La3Ag2Al7 (R-3m), neutral La vacancy (20-fold site), 48-atom cell, from the pure elements by r2SCAN → energy of formation 3.47 eV
(100) tetragonal RhLaMgGe2 surface (#119), 10.4 Å thick film by HSEsol → E_vac − E_F 3.66 eV
monoclinic ordered Sc2Te0.75Se2.25 (#5) by HLE17 → theoretical band-gap energy 0.86 eV
Cu3Au-type SnPt3, beryllium-on-platinum substitution (BePt), Be doping level: 8.33% by HSE03 → DOS near E_F (about ±0.4 eV) 0.288 states/eV per atom